compound, symmetry, system, functional, result
tetragonal LaThSe2, No. 123, -, GGA-PBEsol, formation energy -1.80 eV per atom
tetragonal MgHg2ZnTe4, No. 121, -, r2SCAN+rVV10, volume 32.6 Å³ per atom
Bi4Ni2O9, P21/c, -, r2SCAN+U, largest atomic moment 1.69 μB; magnetisation 0.00 T; lead of parallel spins over the best other order -37 meV per magnetic atom
hexagonal MoAl2, No. 180, -, r²SCAN, ratio of the second-greatest to the greatest of the three principal plasma energies 0.84; share of sunlight that a flat surface absorbs 46 %; transmittance of daylight through a film 10 nm thick 50 %; plasmonic quality −ε1/ε2 at 300 nm 0.00; reflectance at 300 nm 36 %; contrast of the reflectance between polarisations at 300 nm 2 points
K2In2BiAs, P4/nmm, -, r2SCAN+rVV10, width of the hyperbolic range of photon energy 0.51 eV; chroma C* 6; lightness L* 72; redness a* -1; yellowness b* 5; least plasma energy over polarisations 0.60 eV
SiP, I4/m, "temperature: 300, carriers: holes, doping: 19", r²SCAN, "ratio of the best axis's peak power factor with holes at 300 K by AMSET to the worst axis's at that doping 4.6; peak figure of merit with holes at 300 K for an assumed lattice 0.41; holes' deformation potential 1.7 eV; electronic permittivity, as AMSET was given it 9.0; static permittivity, as AMSET was given it 10.1"
PrEu2TaO6, P21/c, -, HSE, density 8.08 g/cm³; energy above competing phases -2 meV/atom
rhombohedral ZnNi3O7, No. 148, -, r²SCAN, formation energy -1.03 eV per atom
(100) monoclinic Ca2OBr2 surface, No. 14, -, r²SCAN, surface energy 0.24 J/m²
rhombohedral Ti4Os3, No. 148, -, r²SCAN, volume 14.9 Å³ per atom
tetragonal LaTcO5, No. 129, -, "r2SCAN with independent particles and HSE06's gap, at 589 nm", "birefringence at 589 nm, if that lies below the direct gap 0.168; refractive index at 589 nm, if that lies below the direct gap 2.20"
monoclinic PdS2, No. 15, -, HSE, calculated least direct gap 1.43 eV
Sr3SnSe2S2, P4mm, -, r2SCAN+rVV10, formation energy -1.94 eV per atom
monoclinic LiAl2NbN4, No. 10, -, r²SCAN, "lowest optical vibration at Γ -132 cm⁻¹; highest vibration at Γ, without the longitudinal shift 778 cm⁻¹"
orthorhombic La2Pd11Ga3Th4O10, No. 64, -, r²SCAN, bulk modulus 145 GPa
orthorhombic MgRhB, No. 62, -, r²SCAN, volume 12.3 Å³ per atom
monoclinic InAl3Te6, No. 6, "gap: HSE06, wavelength: 589, thickness: 500", "r2SCAN with independent particles and HSE06's gap, at long wavelengths", long-wave refractive index by independent particles 2.71; long-wave birefringence by independent particles 0.100
(110) orthorhombic FeRuSi4 surface, No. 64, spin-restricted, r²SCAN, surface energy 1.73 J/m²
orthorhombic Cu2SO4, No. 70, "temperature: 600, bands: hse06, carriers: holes, doping: 19", strained cells' stresses (r2SCAN+U), "longitudinal modulus, as AMSET was given it 92 GPa"
monoclinic Y2NbRu2, No. 15, -, "the learned potential PET-MAD, at its own relaxed structure and not DFT's", "volume in a learned potential, at its own relaxed structure 21.47 Å³ per atom; formation energy in a learned potential, at its own relaxed structures -0.324 eV per atom; energy above rivals in a learned potential, at its own relaxed structures 59 meV per atom"
rhombohedral Be2AlF7, No. 148, "temperature: 300, grain: 20", r²SCAN, lattice thermal conductivity along c at 300 K by the Boltzmann equation in r2SCAN 4.13 W/(m K)
orthorhombic AgInTeSe, No. 24, "gap: own, wavelength: 248, period: 100, width: 30, height: 150", "r2SCAN+rVV10, with independent particles", film's refractive index n at 248 nm 2.55; film's extinction coefficient k at 248 nm 1.75
rhombohedral HgCdBr4, No. 166, -, HSE, calculated least direct gap 3.05 eV
monoclinic Pb2Mn3Se3Br4, No. 12, -, r2SCAN+U+rVV10, net magnetic moment 0.00 μB per atom